Simulation summary

cubic LiCu2Si [Fm-3m], (110) slab, 6.0 Å film
functional: HSE06
work function: 4.22 eV

orthorhombic AuSn [Pnma]
functional: r²SCAN
formation energy: -0.10 eV per atom
experiment: AuSn (NiAs type, P63/mmc): formation enthalpy -30.1 kJ/mol (298 K)

orthorhombic EuBrI [Pnma], neutral V(I), 24-atom cell, from the pure elements
functional: r²SCAN
remark: doubtful: it includes the strain energy of another functional's geometry
formation energy: 3.61 eV

cubic AgIF6 [Fm-3m]
functional: PBEsol
calculated widest gap near the Fermi level: 1.790 eV
calculated gap between filled and empty levels: 1.790 eV

rhombohedral VTe2H [R3m], 2D form, 1 layer
functional: LDA
calculated band gap: 0.81 eV

tetragonal SiS2 [I-42d], Pb(Si), 25% Pb
functional: DD-r2SCANH
calculated widest gap near the Fermi level: 2.972 eV
calculated gap between filled and empty levels: 2.972 eV

2H-WS2 [P63/mmc], sheet, 3 layers
functional: r2SCAN+D3(BJ)
hole mass (harmonic mean over directions): 0.736 m_e

trigonal YScCu2Ga2 [P-3m1]
functional: PBEsol
lowest optical phonon at the zone centre (negative if imaginary): 82.60 cm⁻¹

orthorhombic VW3Se8 [Pmm2]
functional: HSE06+D3(BJ)
remark: doubtful: the run may have ended in a false, metastable or unconverged electronic or spin state
density of states within about 0.4 eV of the Fermi level: 0.108 states/eV per atom

triclinic AgAuHg2S2 [P-1]
functional: LDA
remark: doubtful: it relaxed to a cell whose proportions differ from the given one's by over 8%
volume: 20.7 Å³ per atom

Hg3ZnTe4 [I-42m], (100) surface, 16.0 Å film
functional: PBEsol
ionization energy: 5.09 eV

Zr5NiSb3 [P63/mcm], Co substituting for Ni, 1 in 4
functional: HISS
remark: doubtful: the cells may be in different spin or electronic states, so their differences needn't come from the stated change
density of states within about 0.4 eV of the Fermi level: 0.461 states/eV per atom

monoclinic VSCl [C2/m], 2D form, 1 layer
functional: PBEsol+SOC
largest spin moment on one atom: 1.856 μB
largest orbital moment on one atom, in size: 0.021 μB

ScNi2Al2 [P4/nmm]
functional: SevenNet-0 (machine-learned potential)
lowest optical phonon at the zone centre (negative if imaginary): 60.20 cm⁻¹

TiVAl2, (100) film, about 8 Å thick ({110} on the underlying tetragonal axes)
functional: r2SCAN-L
density of states within about 0.2 eV of the Fermi level: 0.696 states/eV per atom

cubic Ca3GaN [Pm-3m], neutral V(Ga), 35-atom cell
functional: LDA
density of states within about 0.4 eV of the Fermi level: 0.685 states/eV per atom

triclinic Fe2B2O5 [P-1], neutral V(O) (site 5 of 5), 36-atom cell
functional: PBEsol
density of states within about 0.4 eV of the Fermi level: 0.249 states/eV per atom
spin polarisation near the Fermi level: -99.85 %
net spin moment of the cell: 32 μB
largest spin moment on one atom: 3.480 μB

Ca2CuN2 [I4/mmm]
functional: v2-sregTM
density of states within about 0.4 eV of the Fermi level: 0.613 states/eV per atom

orthorhombic ordered Sc4Se2.5S0.5 [Immm]
functional: MACE-MPA-0 (machine-learned potential)
formation energy: -1.36 eV per atom

tetragonal Ti2Pt2In [P4/mbm], (100) slab, 3.7 Å film
functional: PBEsol+DMFT
largest lasting moment of a d shell in the paramagnet: 0.369 μB
largest instantaneous moment of a d shell: 1.611 μB
mass enhancement of the quasiparticles: 1.296

Ba6Ni5O15 [R32], Ge substituting for Ni (site 3 of 3), 1 in 5
functional: PBEsol+U
net spin moment of the cell: 2 μB
largest spin moment on one atom: 1.719 μB

HgZnSSe [P2221]
functional: AM05
volume: 24.4 Å³ per atom

monoclinic Pb6S5Te [C2/m]
functional: r²SCAN
formation energy: -0.64 eV per atom

orthorhombic CrAlSe3 [Cmc21], neutral Cr(i), 30-atom cell
functional: mBEEF
net spin moment of the cell: 24 μB
largest spin moment on one atom: 3.994 μB